DFT results

We ran r2SCAN+rVV10 on F$\bar{4}$3m GaAs(110) covered by Pnma SnS(100) and found that its separation work is 0.340 J/m², its shortest interfacial contact distance is 3.28 Å and its interfacial dipole shift is -0.327 eV.
We ran r2SCAN+rVV10 on R$\bar{3}$ CaSnO$_{3}$(10$\bar{1}$4) covered by P$\bar{4}$2$_{1}$c Pd$_{4}$Se(100) (remark: this method failed a lab check: work of separation) and found that its separation work is 1.25 J/m².
When Pna2$_{1}$ BiInO$_{3}$(110) covered by P6$_{3}$/mmc Be(0001) is calculated with r2SCAN+rVV10 (remark: this method failed a lab check: work of separation), the separation work is 2.06 J/m².
We ran r2SCAN+rVV10 on Fm$\bar{3}$m CaS(100) covered by P6$_{3}$/mmc Ta$_{2}$AlC(0001) (remark: this method failed a lab check: work of separation) and found that its separation work is 1.33 J/m².